NbTi2CN2 (Imm2) by PET-MAD-S 1.6 (machine-learned potential) -> shear modulus (Hill average) 146.2 GPa, Young's modulus (Hill average) 369.1 GPa, Poisson's ratio (Hill average) 0.263, longitudinal speed of sound in a polycrystal 8.572 km/s, transverse speed of sound in a polycrystal 4.864 km/s, elastic Debye temperature 741.3 K